compound, symmetry, functional, result, measured
galena (lead sulfide), Fm-3m, r²SCAN, lattice constant a 5.975 Å; density 7.451 g/cm³; mean distance to the nearest neighbour 2.987 Å; shortest distance from S to its first shell of neighbours 2.987 Å; longest distance from S to its first shell of neighbours 2.987 Å, "a = 5.936 Å (halite, 298 K), density 7.61 g/cm³ (cubic)"
face-centered cubic lead, -, PBEsol+SOC, density of states within about 0.2 eV of the Fermi level 0.508 states/eV per atom; mean Fermi velocity 13.52 10⁵ m/s, -